Computed values

Compound & Case & Theory & Remark & Total electron-impact ionization cross section Q$_{ion}$(10 eV) [Å²] & Total electron-impact ionization cross section Q$_{ion}$(12 eV) [Å²] & Total electron-impact ionization cross section Q$_{ion}$(15 eV) [Å²] & Total electron-impact ionization cross section Q$_{ion}$(20 eV) [Å²] & Total electron-impact ionization cross section Q$_{ion}$(30 eV) [Å²] & Total electron-impact ionization cross section Q$_{ion}$(50 eV) [Å²] \\
\hline
gaseous Sn(OH)(dmap) & name: (1-dimethylamino-2-propoxo)(hydroxo)tin & binary-encounter-Bethe (BEB) theory on Hartree-Fock orbitals with an ωB97M-V threshold & not checked against measurements & 0.421 & 1.06 & 2.76 & 7.11 & 14.0 & 20.0 \\
gaseous ReBr4 & name: rhenium tetrabromide & binary-encounter-Bethe (BEB) theory on Hartree-Fock orbitals with an ωB97M-V threshold & not checked against measurements; Hartree-Fock's electronic state may differ from DFT's & 0.144 & 0.618 & 3.18 & 8.24 & 14.3 & 18.6 \\
gaseous RuO & name: ruthenium monoxide & binary-encounter-Bethe (BEB) theory on Hartree-Fock orbitals with an ωB97M-V threshold & not checked against measurements; Hartree-Fock's electronic state may differ from DFT's & 0.138 & 0.544 & 1.46 & 2.95 & 4.88 & 6.44 \\
gaseous GaMe2(acac) & name: (acetylacetonato)dimethylgallium & binary-encounter-Bethe (BEB) theory on Hartree-Fock orbitals with an ωB97M-V threshold & not checked against measurements & 0.238 & 0.796 & 2.30 & 6.74 & 13.8 & 20.2 \\
gaseous CH2SiMe3 & name: trimethylsilylmethyl radical & binary-encounter-Bethe (BEB) theory on Hartree-Fock orbitals with an ωB97M-V threshold & not checked against measurements & 0.132 & 0.386 & 1.56 & 5.05 & 9.97 & 13.9 \\
gaseous Ge(vinyl)2 & name: divinylgermanium & binary-encounter-Bethe (BEB) theory on Hartree-Fock orbitals with an ωB97M-V threshold & not checked against measurements & 0.489 & 1.56 & 3.36 & 6.27 & 10.3 & 13.3 \\
gaseous Se(NEtMe)(OH) & name: (ethylmethylamido)(hydroxo)selenium & binary-encounter-Bethe (BEB) theory on Hartree-Fock orbitals with an ωB97M-V threshold & not checked against measurements & 0.342 & 0.977 & 2.27 & 5.46 & 10.4 & 14.6 \\
gaseous GeMe3(OSiH3) & name: trimethyl(siloxy)germane & binary-encounter-Bethe (BEB) theory on Hartree-Fock orbitals with an ωB97M-V threshold & not checked against measurements & 0.00222 & 0.325 & 1.61 & 5.54 & 11.4 & 16.0 \\
gaseous CuCl(SMe2) & name: chloro(dimethyl sulfide)copper & binary-encounter-Bethe (BEB) theory on Hartree-Fock orbitals with an ωB97M-V threshold & not checked against measurements; its ionization threshold is unsure; Hartree-Fock's electronic state may differ from DFT's & 0.329 & 1.13 & 2.53 & 5.25 & 9.54 & 13.5 \\
gaseous ZnCl(OPh) & name: chloro(phenoxo)zinc & binary-encounter-Bethe (BEB) theory on Hartree-Fock orbitals with an ωB97M-V threshold & not checked against measurements & 0.459 & 1.19 & 2.93 & 6.69 & 12.3 & 17.4 \\
gaseous SnO & name: tin monoxide & binary-encounter-Bethe (BEB) theory on Hartree-Fock orbitals with an ωB97M-V threshold & not checked against measurements; its ionization threshold is unsure & 0.0219 & 0.488 & 1.38 & 2.76 & 4.39 & 5.55 \\
gaseous AsH(iPr) & name: hydrido(isopropyl)arsenic & binary-encounter-Bethe (BEB) theory on Hartree-Fock orbitals with an ωB97M-V threshold & not checked against measurements & 0.292 & 0.931 & 2.30 & 5.13 & 9.11 & 12.1 \\
gaseous YCl2I & name: dichloroiodoyttrium & binary-encounter-Bethe (BEB) theory on Hartree-Fock orbitals with an ωB97M-V threshold & not checked against measurements; Hartree-Fock's electronic state may differ from DFT's & 0.0258 & 0.803 & 3.31 & 7.36 & 11.8 & 14.9 \\
gaseous FeF2(CO)2 & name: dicarbonyldifluoroiron & binary-encounter-Bethe (BEB) theory on Hartree-Fock orbitals with an ωB97M-V threshold & not checked against measurements; Hartree-Fock's electronic state may differ from DFT's & 0.00996 & 0.0547 & 0.159 & 1.19 & 4.08 & 7.33 \\
gaseous YI3 & name: yttrium triiodide & binary-encounter-Bethe (BEB) theory on Hartree-Fock orbitals with an ωB97M-V threshold & not checked against measurements; Hartree-Fock's electronic state may differ from DFT's & 0.0783 & 1.94 & 6.24 & 11.4 & 16.7 & 19.4 \\
gaseous Al(OH)2 & name: dihydroxoaluminium & binary-encounter-Bethe (BEB) theory on Hartree-Fock orbitals with an ωB97M-V threshold & not checked against measurements & 0.292 & 0.573 & 1.09 & 2.36 & 4.27 & 5.86 \\